1. monoclinic hafnium oxide (#14), substitutional Rh impurity at the Hf site, overall spin moment 1 μB when the defect charge is 0, 0 μB when it is -1: DFT-r2SCAN mass-weighted displacement ΔQ between the charge states (0/-1) 1.75 amu^½ Å, largest displacement of an atom between the charge states (0/-1) 0.16 Å
2. silicon, Cl substitutional, overall spin moment 0 μB when the defect charge is +1, 1 μB when it is 0: HISS (remark: the spin is unsure; may be a broken-symmetry spin state) mass-weighted displacement ΔQ between the charge states (+1/0) 3.48 amu^½ Å, largest displacement of an atom between the charge states (+1/0) 0.49 Å
3. β-silicon nitride, interstitial Rh, overall spin moment 1 μB when the defect charge is +2, 2 μB when it is +1: DFT-r2SCAN mass-weighted displacement ΔQ between the charge states (+2/+1) 1.47 amu^½ Å, largest displacement of an atom between the charge states (+2/+1) 0.16 Å
4. α-quartz silica, missing Si atom, net spin moment: 0 μB for charge 0, 1 μB for charge -1, metastable defect configuration for charge 0: DD-r²SCAN (remark: may be a broken-symmetry spin state; one charge is never the lowest (negative U)) mass-weighted displacement ΔQ between the charge states (0/-1) 12.68 amu^½ Å, largest displacement of an atom between the charge states (0/-1) 0.76 Å